Within r²SCAN, spinel MgIn2O4 (No. 227) is found to have an enthalpy of formation of -2.13 eV per atom.
Ta3Ru (No. 123) was studied in r²SCAN, where its small-sphere absorption in water over the 400–700 nm range equals 12 μm²/μm³ and its small-sphere absorption in water over the 700–1350 nm range equals 4.1 μm²/μm³.
Within r²SCAN, AgGaSn (Cm) is found to have a N(EF) including spin-orbit coupling of 0.33 per eV per atom.
epsilon-VO(PO4) (Cc) was studied in r²SCAN, where its calculated band gap equals 2.03 eV.